Calculated properties

| Compound | Case | Theory | Remark | Calculated pre-recoil slab bandgap [eV] |
|---|---|---|---|---|
| HCl-modified H:Si0.5Ge0.5(100)-(2×1) (1.6 added HCl/nm², originally one H per dimer atom) | recoil ejection of H from the surface, T = 0 K, cell area A = 1.22 nm², outward recoil ⊥ surface, H bound to 1 surface Ge, height −0.49 Å relative to the topmost atom | DFT-r2SCAN | on a coarse k-mesh that may miss the band edges | 1.73 |